We ran ωB97X-D3(BJ) on the transition state of the gas-phase ligand exchange PtH(CH3)(cod) + AlH3 → PtH2(cod) + AlH2(CH3) (singlet path, step 1 of 2; cod: 1,5-cyclooctadiene) and found that its Al–C distance (bond formed in the reaction) is 2.40 Å and its Mayer bond index of the Al-C bond that the reaction creates is 0.32.

When the transition state of the gas-phase ligand exchange Ir(CH2CHCHCH2)Cp + AlCl3 → Ir(CH2CHCHCH2)Cl + AlCpCl2 (spin multiplicity 1, reaction step 1/2) is calculated with ωB97X-D3(BJ), the Al–C distance (bond formed in the reaction) is 2.14 Å and the Mayer bond index of the Al-C bond that the reaction creates is 0.65.

We ran ωB97X-D3(BJ) on the gas-phase protolysis Al(C2H5)2(OH) + H2O → Al(C2H5)(OH)2 + C2H6 and found that its internuclear separation of the reacting Al–C bond in the first reactant is 1.95 Å, its BO_Mayer(Al–C) of the reacting bond in reactant 1 is 1.04, its Hirshfeld atomic charge on aluminum in reactant 1 is 0.60 e, its internuclear distance of the reacting H–O bond in the second reactant is 0.96 Å and its MBO of the reacting H–O bond in reactant 2 is 1.00.

When the gas-phase conversion of AlH(CH$_{3}$)Cl to AlHCl$_{2}$ via protonolysis by HCl with release of CH$_{4}$ is calculated with ωB97X-D3(BJ), the internuclear separation of the reacting Al–C bond in the first reactant is 1.94 Å, the BO_Mayer(Al–C) of the reacting bond in reactant 1 is 1.10, the Hirshfeld atomic charge on aluminum in reactant 1 is 0.55 e, the internuclear distance of the reacting H–Cl bond in the second reactant is 1.28 Å and the MBO of the reacting H–Cl bond in reactant 2 is 0.99.